{"formula": "wurtz-stannite Ag2CdS4Si", "xc": "r2SCAN+rVV10", "bulk modulus B0 [GPa]": 64}
{"formula": "InK2NaSb2", "sg": "Cmce", "xc": "Boltzmann equation in the hybrid HSE06", "relative weight of the Wigner coherence term in κ_lat at 300 K (BTE with the HSE06 hybrid functional) [%]": 10.56, "max-to-min anisotropy ratio of the phonon thermal conductivity at 300 K from HSE06 BTE calculations": 2.20, "min. principal κL (300 K, BTE, HSE06) [W/(m·K)]": 0.68, "mean phonon Γ/ω (HSE06, 300 K) [%]": 2.0, "HSE06 lattice thermal conductivity κ_lat at 300 K, averaged over x, y and z [W/(m·K)]": 1.2}
{"formula": "BeCdS2", "sg": "I-42d", "xc": "r2SCAN+rVV10", "shear modulus [GPa]": 35, "tensile modulus [GPa]": 91}
{"formula": "Mn5Sn7", "sg": "I4mm", "xc": "r2SCAN+DMFT at 600 K with a fixed double counting, paramagnetic, with an assumed rate for phonons", "DMFT resistivity at 600 K [μΩ·cm]": 186}